DFT results

1. LaI2 (C2/m): r²SCAN+rVV10 formation energy -1.62 eV/atom
2. GaN: GaN with 3 Be and 2 H added, and 3 Ga removed, in charge state −1, structure e0e21e: PBEsol net change in energy since the start -0.39 eV